Calculations on MgCd3ZnS3Se2 in Cm with HSE06 yield a ΔE_mix vs. Cm Cd4ZnS3Se2 and Cm Mg4ZnS3Se2 of 7.152 meV/atom.